Within r²SCAN, MnFe₂Ge₂ in Pmma is found to have a max. atomic moment of 3.51 μ_B, a magnetization of 0.00 T, a magnitude of the spin polarization at the Fermi level of 0.00 % and a ferromagnetic stabilization energy relative to the lowest competing magnetic order of -28 meV per magnetic atom.

MgIn₁₄TcO₂₄ in P1 was studied in r²SCAN (remark: the magnetic order is undecided), where its max. atomic moment equals 1.75 μ_B, its magnetization equals 0.07 T and its ferromagnetic stabilization energy relative to the lowest competing magnetic order equals 0.0 meV per magnetic atom.

Within r2SCAN+rVV10, KPtSe₂ in I4/mmm (remark: the magnetic order is undecided) is found to have a max. atomic moment of 0.13 μ_B, a magnetization of 0.05 T, a magnitude of the spin polarization at the Fermi level of 31 % and a ferromagnetic stabilization energy relative to the lowest competing magnetic order of 2 meV per magnetic atom.

MoFeSi in Cmcm was studied in r2SCAN+rVV10, where its max. atomic moment equals 1.77 μ_B, its magnetization equals 0.00 T, its magnitude of the spin polarization at the Fermi level equals 0.00 % and its ferromagnetic stabilization energy relative to the lowest competing magnetic order equals -12 meV per magnetic atom.

Within r²SCAN, Zr3Co34Ga33 in P4/m is found to have a max. atomic moment of 0.95 μ_B, a magnetization of 0.00 T, a magnitude of the spin polarization at the Fermi level of 0.00 % and a ferromagnetic stabilization energy relative to the lowest competing magnetic order of -24 meV per magnetic atom.

Within r²SCAN, CrCo₃₁Si₁₅B in Pm (remark: the magnetic order is undecided) is found to have a max. atomic moment of 2.14 μ_B, a magnetization of 0.63 T, a magnitude of the spin polarization at the Fermi level of 19 % and a ferromagnetic stabilization energy relative to the lowest competing magnetic order of 1.6 meV per magnetic atom.

Pb₃CdRu₄O₁₄ in Pmna was studied in r²SCAN (remark: the magnetic order is undecided), where its max. atomic moment equals 1.13 μ_B, its magnetization equals 0.02 T, its magnitude of the spin polarization at the Fermi level equals 10 % and its ferromagnetic stabilization energy relative to the lowest competing magnetic order equals -42 meV per magnetic atom.

LuY₈Mn₇O₂₄ in P1̄ was studied in r2SCAN+U, where its max. atomic moment equals 3.39 μ_B, its magnetization equals 0.70 T and its ferromagnetic stabilization energy relative to the lowest competing magnetic order equals 6 meV per magnetic atom.

Within r²SCAN, Fe₅AsTe₃ in P4mm is found to have a max. atomic moment of 2.90 μ_B, a magnetization of 0.00 T, a magnitude of the spin polarization at the Fermi level of 0.00 % and a ferromagnetic stabilization energy relative to the lowest competing magnetic order of -68 meV per magnetic atom.

Within r2SCAN+U+rVV10, AgMnAsO₄ in Pnma is found to have a max. atomic moment of 4.19 μ_B, a magnetization of 0.00 T and a ferromagnetic stabilization energy relative to the lowest competing magnetic order of -9 meV per magnetic atom.

Within r²SCAN, Sc9Ti2Ta2C11 in P1 (remark: the magnetic order is undecided) is found to have a max. atomic moment of 0.04 μ_B, a magnetization of 0.04 T and a magnitude of the spin polarization at the Fermi level of 53 %.

Ni9Sc2O12 in C2/m was studied in r2SCAN+U (remark: the magnetic order is undecided), where its max. atomic moment equals 1.67 μ_B, its magnetization equals 0.31 T and its ferromagnetic stabilization energy relative to the lowest competing magnetic order equals -71 meV per magnetic atom.